Calculated properties

Calculations on a 2D sheet of orthorhombic NdTe3 (space group Cmcm) (thickness 1 layer) with HSE06+D3(BJ) yield a magnetic moment of 0.75 μB per atom.

Calculations on triclinic Rh2BaF12 (space group P-1) with LDA yield a magnetic moment of 0.27 μB per atom.